Simulation summary

We ran r2SCAN meta-GGA on AuAsSe (space group P1) and found that its PDOS(EF) of gold 5d orbitals per eV per atom of Au is 0.096, its PDOS(EF) of arsenic 4s orbitals per eV per atom of As is 0.016, its PDOS(EF) of arsenic 4p orbitals per eV per atom of As is 0.28 and its PDOS(EF) of selenium 4p orbitals per eV per atom of Se is 0.17.
We ran r2SCAN meta-GGA on the W-Pd-Au compound WPd2Au (space group R-3m) and found that its PDOS(EF) of tungsten 5d orbitals per eV per atom of W is 1.46, its PDOS(EF) of palladium 4d orbitals per eV per atom of Pd is 0.76 and its PDOS(EF) of gold 5d orbitals per eV per atom of Au is 0.13.
We ran r2SCAN meta-GGA on the Sc-Mn-Zn compound Sc8MnZn2 (space group C2/m) and found that its PDOS(EF) of scandium 3d orbitals per eV per atom of Sc is 0.67, its PDOS(EF) of manganese 3d orbitals per eV per atom of Mn is 0.53 and its PDOS(EF) of zinc 3d orbitals per eV per atom of Zn is 0.016.
When the Sc-Pd-Sn compound ScPdSn (space group P-62c) is calculated with r2SCAN meta-GGA, the PDOS(EF) of scandium 3d orbitals per eV per atom of Sc is 0.46, the PDOS(EF) of palladium 4d orbitals per eV per atom of Pd is 0.11, the PDOS(EF) of tin 5s orbitals per eV per atom of Sn is 0.041 and the PDOS(EF) of tin 5p orbitals per eV per atom of Sn is 0.21.
When Ca2Pt2Ga (space group C2/c) is calculated with r2SCAN meta-GGA, the PDOS(EF) of calcium 3d orbitals per eV per atom of Ca is 0.17, the PDOS(EF) of platinum 5d orbitals per eV per atom of Pt is 0.14, the PDOS(EF) of gallium 4s orbitals per eV per atom of Ga is 0.025 and the PDOS(EF) of gallium 4p orbitals per eV per atom of Ga is 0.63.
We ran r2SCAN+rVV10 on La4PNSe2 (space group P2/m) and found that its PDOS(EF) of lanthanum 5d orbitals per eV per atom of La is 0.57, its PDOS(EF) of lanthanum 4f orbitals per eV per atom of La is 0.083, its PDOS(EF) of phosphorus 3p orbitals per eV per atom of P is 0.068, its PDOS(EF) of nitrogen 2p orbitals per eV per atom of N is 0.042 and its PDOS(EF) of selenium 4p orbitals per eV per atom of Se is 0.066.
We ran r2SCAN meta-GGA on ScPd2Al4 (space group Pnma) and found that its PDOS(EF) of scandium 3d orbitals per eV per atom of Sc is 0.85, its PDOS(EF) of palladium 4d orbitals per eV per atom of Pd is 0.14 and its PDOS(EF) of aluminum 3p orbitals per eV per atom of Al is 0.31.
We ran r2SCAN meta-GGA on Rb2K6Hg3O (rubidium potassium mercury oxide) (space group C2/m) and found that its PDOS(EF) of mercury 5d orbitals per eV per atom of Hg is 0.002 and its PDOS(EF) of oxygen 2p orbitals per eV per atom of O is 0.15.
We ran r2SCAN meta-GGA on the La-Co-Ir compound LaCoIr (space group C2/m) and found that its PDOS(EF) of lanthanum 5d orbitals per eV per atom of La is 0.23, its PDOS(EF) of lanthanum 4f orbitals per eV per atom of La is 0.044, its PDOS(EF) of cobalt 3d orbitals per eV per atom of Co is 0.59 and its PDOS(EF) of iridium 5d orbitals per eV per atom of Ir is 0.38.
We ran r2SCAN meta-GGA on Zr3MnGa3 (space group C2/m) and found that its PDOS(EF) of zirconium 4d orbitals per eV per atom of Zr is 0.71, its PDOS(EF) of manganese 3d orbitals per eV per atom of Mn is 0.46, its PDOS(EF) of gallium 4s orbitals per eV per atom of Ga is 0.009 and its PDOS(EF) of gallium 4p orbitals per eV per atom of Ga is 0.16.
We ran r2SCAN+rVV10 on MnTeSe4 (space group C2/m) and found that its PDOS(EF) of manganese 3d orbitals per eV per atom of Mn is 0.27, its PDOS(EF) of tellurium 5s orbitals per eV per atom of Te is 0.059, its PDOS(EF) of tellurium 5p orbitals per eV per atom of Te is 0.043 and its PDOS(EF) of selenium 4p orbitals per eV per atom of Se is 0.24.
When La2Pd4SnSb3 (space group P-4m2) is calculated with r2SCAN meta-GGA, the PDOS(EF) of lanthanum 5d orbitals per eV per atom of La is 0.56, the PDOS(EF) of lanthanum 4f orbitals per eV per atom of La is 0.11, the PDOS(EF) of palladium 4d orbitals per eV per atom of Pd is 0.27, the PDOS(EF) of tin 5s orbitals per eV per atom of Sn is 0.11, the PDOS(EF) of tin 5p orbitals per eV per atom of Sn is 0.33 and the PDOS(EF) of antimony 5s orbitals per eV per atom of Sb is 0.044.
We ran r2SCAN meta-GGA on Ca2Ru2Rh3B4 (space group Fmmm) and found that its PDOS(EF) of calcium 3d orbitals per eV per atom of Ca is 0.22, its PDOS(EF) of ruthenium 4d orbitals per eV per atom of Ru is 0.68, its PDOS(EF) of rhodium 4d orbitals per eV per atom of Rh is 0.52 and its PDOS(EF) of boron 2p orbitals per eV per atom of B is 0.34.
We ran r2SCAN meta-GGA on the La-Ru-Sn compound La2Ru2Sn (space group C2/c) and found that its PDOS(EF) of lanthanum 5d orbitals per eV per atom of La is 0.28, its PDOS(EF) of lanthanum 4f orbitals per eV per atom of La is 0.034, its PDOS(EF) of ruthenium 4d orbitals per eV per atom of Ru is 0.32, its PDOS(EF) of tin 5s orbitals per eV per atom of Sn is 0.018 and its PDOS(EF) of tin 5p orbitals per eV per atom of Sn is 0.21.
We ran r2SCAN meta-GGA on Pd2Zn5 (space group P4/mbm) and found that its PDOS(EF) of palladium 4d orbitals per eV per atom of Pd is 0.24 and its PDOS(EF) of zinc 3d orbitals per eV per atom of Zn is 0.006.
When the Zr-Fe-Ir compound ZrFe4Ir (space group F-43m) is calculated with r2SCAN meta-GGA, the PDOS(EF) of zirconium 4d orbitals per eV per atom of Zr is 0.85, the PDOS(EF) of iron 3d orbitals per eV per atom of Fe is 0.62 and the PDOS(EF) of iridium 5d orbitals per eV per atom of Ir is 0.72.
When the Y-Rh-Cu compound Y2RhCu (space group P4/mmm) is calculated with r2SCAN meta-GGA, the PDOS(EF) of yttrium 4d orbitals per eV per atom of Y is 0.62, the PDOS(EF) of rhodium 4d orbitals per eV per atom of Rh is 0.41 and the PDOS(EF) of copper 3d orbitals per eV per atom of Cu is 0.11.
We ran r2SCAN+rVV10 on Na3Th2PaTe6 (sodium thorium protactinium telluride) (space group C2/m) and found that its PDOS(EF) of thorium 6d orbitals per eV per atom of Th is 0.87, its PDOS(EF) of thorium 5f orbitals per eV per atom of Th is 0.16, its PDOS(EF) of protactinium 6d orbitals per eV per atom of Pa is 0.62, its PDOS(EF) of protactinium 5f orbitals per eV per atom of Pa is 0.83, its PDOS(EF) of tellurium 5s orbitals per eV per atom of Te is 0.003 and its PDOS(EF) of tellurium 5p orbitals per eV per atom of Te is 0.066.
When the La-Ru-In compound La2Ru2In (space group C2/c) is calculated with r2SCAN meta-GGA, the PDOS(EF) of lanthanum 5d orbitals per eV per atom of La is 0.28, the PDOS(EF) of lanthanum 4f orbitals per eV per atom of La is 0.035, the PDOS(EF) of ruthenium 4d orbitals per eV per atom of Ru is 0.43, the PDOS(EF) of indium 5s orbitals per eV per atom of In is 0.039 and the PDOS(EF) of indium 5p orbitals per eV per atom of In is 0.28.
When La2Mn2Cu15 (space group R-3m) is calculated with r2SCAN meta-GGA, the PDOS(EF) of lanthanum 5d orbitals per eV per atom of La is 1.30, the PDOS(EF) of lanthanum 4f orbitals per eV per atom of La is 0.079, the PDOS(EF) of manganese 3d orbitals per eV per atom of Mn is 0.52 and the PDOS(EF) of copper 3d orbitals per eV per atom of Cu is 0.13.
When ScPdAs (scandium palladium arsenide) (space group P21/m) is calculated with r2SCAN meta-GGA, the PDOS(EF) of scandium 3d orbitals per eV per atom of Sc is 0.20, the PDOS(EF) of palladium 4d orbitals per eV per atom of Pd is 0.076, the PDOS(EF) of arsenic 4s orbitals per eV per atom of As is 0.003 and the PDOS(EF) of arsenic 4p orbitals per eV per atom of As is 0.060.
We ran r2SCAN meta-GGA on the Ti-Nb-Co compound Ti6NbCo5 (space group Immm) and found that its PDOS(EF) of titanium 3d orbitals per eV per atom of Ti is 0.49, its PDOS(EF) of niobium 4d orbitals per eV per atom of Nb is 0.56 and its PDOS(EF) of cobalt 3d orbitals per eV per atom of Co is 0.22.
When the Y-Au-Sn compound Y2Au2Sn (space group P4/mbm) is calculated with r2SCAN meta-GGA, the PDOS(EF) of yttrium 4d orbitals per eV per atom of Y is 0.48, the PDOS(EF) of gold 5d orbitals per eV per atom of Au is 0.041, the PDOS(EF) of tin 5s orbitals per eV per atom of Sn is 0.028 and the PDOS(EF) of tin 5p orbitals per eV per atom of Sn is 0.28.
When the Au-Zn compound Au2Zn3 (space group P-3m1) is calculated with r2SCAN meta-GGA, the PDOS(EF) of gold 5d orbitals per eV per atom of Au is 0.049 and the PDOS(EF) of zinc 3d orbitals per eV per atom of Zn is 0.006.
We ran r2SCAN meta-GGA on the Mn-Pt-Ga compound Mn5Pt6Ga (space group Immm) and found that its PDOS(EF) of manganese 3d orbitals per eV per atom of Mn is 0.21, its PDOS(EF) of platinum 5d orbitals per eV per atom of Pt is 0.15, its PDOS(EF) of gallium 4s orbitals per eV per atom of Ga is 0.061 and its PDOS(EF) of gallium 4p orbitals per eV per atom of Ga is 0.31.
We ran r2SCAN meta-GGA on V3Mo2Pd (space group P4/mmm) and found that its PDOS(EF) of vanadium 3d orbitals per eV per atom of V is 0.88, its PDOS(EF) of molybdenum 4d orbitals per eV per atom of Mo is 0.37 and its PDOS(EF) of palladium 4d orbitals per eV per atom of Pd is 0.34.
We ran r2SCAN meta-GGA on HfTi2Nb3 (space group P-1) and found that its PDOS(EF) of hafnium 5d orbitals per eV per atom of Hf is 1.04, its PDOS(EF) of titanium 3d orbitals per eV per atom of Ti is 1.40 and its PDOS(EF) of niobium 4d orbitals per eV per atom of Nb is 1.02.
We ran r2SCAN meta-GGA on GdCoAl5 (space group P4/mmm) and found that its PDOS(EF) of gadolinium 5d orbitals per eV per atom of Gd is 0.36, its PDOS(EF) of gadolinium 4f orbitals per eV per atom of Gd is 0.031, its PDOS(EF) of cobalt 3d orbitals per eV per atom of Co is 0.43 and its PDOS(EF) of aluminum 3p orbitals per eV per atom of Al is 0.15.
We ran r2SCAN meta-GGA on the Y-Pd-In-Sn compound Y2Pd4InSn3 (space group P-4m2) and found that its PDOS(EF) of yttrium 4d orbitals per eV per atom of Y is 0.81, its PDOS(EF) of palladium 4d orbitals per eV per atom of Pd is 0.26, its PDOS(EF) of indium 5s orbitals per eV per atom of In is 0.042, its PDOS(EF) of indium 5p orbitals per eV per atom of In is 0.34, its PDOS(EF) of tin 5s orbitals per eV per atom of Sn is 0.034 and its PDOS(EF) of tin 5p orbitals per eV per atom of Sn is 0.45.
When Tb2Al3Si2 (terbium aluminum silicide) (space group C2/m) is calculated with r2SCAN meta-GGA, the PDOS(EF) of terbium 5d orbitals per eV per atom of Tb is 0.44, the PDOS(EF) of aluminum 3p orbitals per eV per atom of Al is 0.16 and the PDOS(EF) of silicon 3p orbitals per eV per atom of Si is 0.15.
When Cr2AsP (space group Pmmn) is calculated with r2SCAN meta-GGA, the PDOS(EF) of chromium 3d orbitals per eV per atom of Cr is 0.57, the PDOS(EF) of arsenic 4s orbitals per eV per atom of As is 0.011, the PDOS(EF) of arsenic 4p orbitals per eV per atom of As is 0.15 and the PDOS(EF) of phosphorus 3p orbitals per eV per atom of P is 0.14.
When the Mg-Rh-Au compound MgRhAu2 (space group I4/mmm) is calculated with r2SCAN meta-GGA, the PDOS(EF) of rhodium 4d orbitals per eV per atom of Rh is 1.61 and the PDOS(EF) of gold 5d orbitals per eV per atom of Au is 0.18.